DFT results

Formula  Space group  System  Functional  Remark  Result
PbRuTeO6  P312  -  BEEF-vdW  -  max. atomic spin moment ms 1.423 μB
calcium fluorotitanate (CaTiF6)  No. 225  (0 0 1) face, thickness t = 12.3 Å  HISS  -  calculated direct band gap 7.876 eV
In2CaSr2As4  No. 12  -  PBEsol  -  excess enthalpy over a mechanical mixture of C2/m Sr3In2As4 and C2/m Ca3In2As4 -6.604 meV atom⁻¹
VNbTa4N6  No. 174  neutral nitrogen monovacancy (v_N), cell size N_atoms = 36  PBEsol  -  average DOS within approximately ±0.4 eV of the Fermi level 0.245 states/eV per atom; spin polarisation in the vicinity of the Fermi level 2.53 %; total magnetic moment per cell 0.413 μB; max. atomic spin moment ms 0.219 μB
Cu4AuAg3Pt6  No. 1  -  r2SCAN  -  volume 14.8 A^3/atom
(11-20)-oriented Sn2Ge3SeTe4 surface  No. 160  thickness t = 4.3 Å  PBEsol  -  γ_surf 0.27 J m-2
Al5Ga2P4As3  No. 160  nitrogen-for-phosphorus substitution (N_P) (site 3 of 4), substituted fraction x = 1/16  r2SCAN  -  unit-cell parameter a 3.904 Å; unit cell dimension c 66.80 Å; average nearest-neighbor distance at the 4-coordinate dopant site 2.045 Å; volume change per atom -2.237 %
D022 VAl3  I4/mmm  Pd substituting for Al (site 1 of 2), 1 in 27  vdW-DF3-opt2  -  substitutional energy 0.20 eV
Cs5Na3Te8  Cm  -  PBEsol  doubtful: the cells may differ in a second way, such as a distortion that only some of them made, so their differences needn't come from the stated change  hole effective mass mh* harmonically averaged over directions 0.569 mₑ
(1 1 0)-oriented PdCo2Sc3 surface  No. 123  thickness t = 6.7 Å  r2SCAN  -  magnetization M 0.14 μB/atom
(1 0 0)-oriented RhNbBaAs2 surface  No. 119  thickness t = 12.2 Å  r2SCAN  -  mean nearest-neighbour distance 2.683 Å; film thickness (nucleus to nucleus) 10.55 Å; minimum distance between any two atoms 2.442 Å
Al3Ni5  No. 65  -  LDA  -  average DOS within approximately ±0.4 eV of the Fermi level 0.452 states/eV per atom